r2SCAN meta-GGA predicts that Sn3Pd4La2Sb (P-4m2, no. 115) has a wavelength (dip in reflectance) of 460 nm and a reflectance (dip in reflectance) of 33 %. r2SCAN meta-GGA gives RhNiTiGe (I-4m2, no. 119) a wavelength (dip in reflectance) of 410 nm and a reflectance (dip in reflectance) of 50 %. r2SCAN meta-GGA predicts that Ir2Ca2Si2B (C2/m, no. 12) has a wavelength (dip in reflectance) of 480 nm and a reflectance (dip in reflectance) of 37 %. r2SCAN meta-GGA gives IrFeZrSc (F-43m, no. 216) a wavelength (dip in reflectance) of 440 nm and a reflectance (dip in reflectance) of 48 %. r2SCAN meta-GGA gives CuTiB (Cmcm, no. 63) a wavelength (dip in reflectance) of 460 nm and a reflectance (dip in reflectance) of 48 %. r2SCAN meta-GGA predicts that Y2CaS3 (Immm, no. 71) has a wavelength (dip in reflectance) of 440 nm and a reflectance (dip in reflectance) of 4 %. r2SCAN meta-GGA predicts that Al4PtBa (Pmma, no. 51) has a wavelength (dip in reflectance) of 520 nm and a reflectance (dip in reflectance) of 52 %. r2SCAN meta-GGA gives BiPd2La (Pmmn, no. 59) a wavelength (dip in reflectance) of 440 nm and a reflectance (dip in reflectance) of 37 %.